DFT results

With ωB97X-D3(BJ), we obtain for the ligand-exchange pathway from TaBr5 + BH3 to TaHBr4 + BH2Br in the gas phase a distance between the newly bonded Ta and H atoms in the first product of 1.72 angstrom, a MBO of the newly formed Ta–H bond in product 1 of 0.95, a Hirshfeld partial charge on the Ta atom of the first product of 0.47 e, a r(B–Br) for the bond formed in the second product of 1.89 angstrom, a B-Br Mayer BO (bond formed, product 2) of 1.34 and a charge on the boron centre in the second product by Hirshfeld partitioning of 0.15 e. Calculations on the product complex of the gas-phase abstraction TaH3Cp2 + OH → TaH2Cp2 + H2O (doublet) with ωB97X-D3(BJ) yield a r_Ta–H (bond cleaved in the reaction) of 2.85 angstrom, a Mayer bond order (MBO) of the Ta–H bond cleaved during the reaction of 0.04, a d(O–H) for the bond formed by the reaction of 0.98 angstrom and an oxygen-hydrogen bond order from Mayer analysis for the bond that the reaction forms of 0.97. With ωB97X-D3(BJ), we obtain for the ligand-exchange pathway from TaI5 + Si2H6 to TaHI4 + SiH3SiH2I in the gas phase a distance between the newly bonded Ta and H atoms in the first product of 1.72 angstrom, a MBO of the newly formed Ta–H bond in product 1 of 0.93, a Hirshfeld partial charge on the Ta atom of the first product of 0.34 e, a r(Si–I) for the bond formed in the second product of 2.43 angstrom, a Si-I Mayer BO (bond formed, product 2) of 1.12 and a q_Hirshfeld(Si) at the reaction site in the second product of 0.19 e. With PBE0-D3(BJ), we obtain for gaseous TaH4 a d(Ta-H), centre to ligand of 1.760 angstrom, an IAO net atomic charge on the central tantalum atom of 1.10 e and a Bader charge of the central Ta atom of 1.96 e. With PBE0-D3(BJ), we obtain for gaseous TaH(OMe)4 a d(Ta-H), centre to ligand of 1.778 angstrom, a shortest Ta-O distance, centre to ligand of 1.879 angstrom, a d_max(Ta-O), center to ligand of 1.901 angstrom, an IAO net atomic charge on the central tantalum atom of 1.66 e and a Bader charge of the central Ta atom of 2.83 e. With PBE0-D3(BJ), we obtain for gaseous TaH(OEt)4 a d(Ta-H), centre to ligand of 1.783 angstrom, a d(Ta-O), centre to ligand of 1.890 angstrom, an IAO net atomic charge on the central tantalum atom of 1.64 e and a Bader charge of the central Ta atom of 2.82 e.